CoNiGe4 (Fmmm), Al substituting for Ge, 1 in 16 by r2SCAN meta-GGA -> density of states within about 0.4 eV of the Fermi level 0.363 states/eV per atom
La₂YMn₄Sn₄ (Immm, no. 71) by DFT (PBEsol) (remark: not the ground state) -> formation energy -0.27 eV/atom
Pb2Sn2SeTe3 (C2/m) by BEEF-vdW (remark: doubtful) -> hole mass (harmonic mean over directions) 0.082 m_e
WIr₃Co₂, (110) film, roughly 8 angstroms thick, using the ordered phase's crystallographic axes, outermost cobalt atoms replaced by copper by HSE06 hybrid DFT -> density of states within about 0.2 eV of the Fermi level 0.447 states/eV per atom, spin polarisation near the Fermi level 2.50 %, largest spin moment on one atom 2.220 μB